Calculated properties

formula	symmetry	case	method	remark	mean phonon-defect scattering rate (0.5 THz) [ns⁻¹]	mean phonon-defect scattering rate (1.5 THz) [ns⁻¹]	mean phonon-defect scattering rate (3 THz) [ns⁻¹]
ZnInGaO4	R3m	Cr on Zn's site, ordered model, charge +2, 2 unpaired electrons, no free-carrier scattering, 1e20 defects/cm³	PBEsol (partly with r2SCAN force constants) + T-matrix and Boltzmann transport	the same calculation in r2SCAN missed its lab check on dopants that give free carriers; the defect's scattering is probably a little low; leaves out scattering by the defect's spin or reorientation; the real, disordered material conducts heat much less well	0.018	3.7	41